First-principles data

formula & symmetry & case & functional & computed smallest direct gap [eV] \\
\hline
O3-NaCoO$_2$ & R$\bar{3}$m & - & GW (G₀W₀@PBE) & 1.936 \\
TiSiC$_2$ & R3m & (0001) plane strained biaxially by +0.75% & r2SCAN meta-GGA & 1.687 \\